First-principles data

According to WC, the (11-20) face of Ru4 Ti3 W1 in R-3m (10.8 Å film) (remark: doubtful: it includes the strain energy of another functional's geometry) has a surface energy γ of 2.46 J/m². According to r²SCAN+rVV10, the (101) surface of Ta4CoP in P4/mcc (3.8 Å film) (remark: doubtful: it includes the strain energy of another functional's geometry) has a surface energy γ of 2.84 J/m². According to LDA, the (0001) surface of BiF3 in P-3c1 (3.6 Å film) (remark: doubtful: it includes the strain energy of another functional's geometry) has a surface energy γ of 0.61 J/m². According to mBEEF, the (101) face of Au1 Ca4 Pt1 in P4/mmm (12.1 Å film) (remark: doubtful: it includes the strain energy of another functional's geometry) has a surface energy γ of 0.43 J/m². According to PBEsol+SOC, the (11-20) face of As1 I6 Mn1 Tl1 in P312 (7.3 Å film) has a surface energy γ of 0.06 J/m². At the GGA-PBEsol level, the (101) face of Bi2 Ni1 Ti4 in I4/mcm (10.8 Å film) shows a surface energy γ of 1.65 J/m². At the GGA-PBEsol level, the (100) surface of Au8Zn2Sn in C2/m (14.1 Å film) shows a surface energy γ of 1.10 J/m². At the LDA level, the (110) face of Bi4 Se1 Y5 in I4/m (6.9 Å film) (remark: doubtful: it includes the strain energy of another functional's geometry) shows a surface energy γ of 1.03 J/m².